First-principles data

Crystal; Space group; System; Theory; Remark; Result
Zn5HgS3Se3; No. 25; neutral selenium monovacancy (V_Se) (site 2 of 3), 24-atom supercell; GW (G₀W₀@PBEsol); -; "calculated maximum gap around the Fermi energy 1.645 eV; calculated gap between the highest occupied and lowest unoccupied levels 1.645 eV"
(100)-oriented AlScGe surface; No. 129; t_film = 11.6 Å; BEEF-vdW; -; WF 4.00 eV
Ni5Pt6Co; No. 65; -; DFT (PBEsol); -; "polycrystalline longitudinal elastic wave velocity v_l 4.934 km s⁻¹; polycrystalline shear wave velocity 2.584 km s⁻¹; Debye temperature Θ_D from the average sound velocity 367.2 K"
La3YN4; Pm-3m; -; DFT (r2SCAN); -; mean atomic volume 17.7 Å³/atom
FeMnTa2; No. 123; -; r²SCAN-L; doubtful: it includes the strain energy of another functional's geometry; heat of formation -0.22 eV/atom
CaRh2; Fd-3m; neutral Ca vacancy, 24-atom cell; DFT (PBEsol); doubtful: the average over energy may be far from the value at the Fermi level itself, and can even change the other way; near-Fermi-level density of states (DOS, window half-width ≈ 0.4 eV) 1.252 states/eV per atom
W6TaNb2; No. 12; -; r²SCAN+D3(BJ); doubtful: it includes the strain energy of another functional's geometry; heat of formation -0.07 eV/atom
InMgCsAs2; No. 12; neutral arsenic monovacancy (V_As) (5-fold site), supercell size: 30 atoms, reference: pure elements; AM05; doubtful: it includes the strain energy of another functional's geometry; defect formation enthalpy ΔH_f 2.49 eV
CuPt2; -; slab cut parallel to the (0001) plane, thickness ~13 Å, Ni replacing the outermost Pt atoms; hybrid DFT (HSE06); -; WF 5.03 eV
Rh3Ir3Pu2B4; No. 191; yttrium-on-plutonium substitution (Y_Pu) (next to 6 B, 2 Pu and 12 Rh), 1 in every 4 substituted; DFT (PBEsol); -; "cell parameter a 5.435 Å; cell parameter along the c axis 12.24 Å; ⟨d⟩ from the doped site to its 20 NNs 3.115 Å; change in average atomic volume 0.168 %"
PtRhRu3; No. 156; gallium-on-platinum substitution (Ga_Pt) (next to 6 Pt, 3 Rh and 3 Ru), 16.7% Ga-doped; hybrid DFT (HSE06); -; near-Fermi-level density of states (DOS, window half-width ≈ 0.4 eV) 0.749 states/eV per atom
IrSc2O6; No. 136; strontium-on-scandium substitution (Sr_Sc), 1 in every 8 substituted; MS-PBEl; -; near-Fermi-level density of states (DOS, window half-width ≈ 0.4 eV) 0.611 states/eV per atom